{"formula": "luzonite Ga3AlAs4", "case": "zinc interstitial defect (Zn_i), an ordered alloy", "xc": "DFT-r2SCAN", "remark": "the guest may have taken a host atom's site", "shortest Zn–As bond length, q = 0 [Å]": 2.35}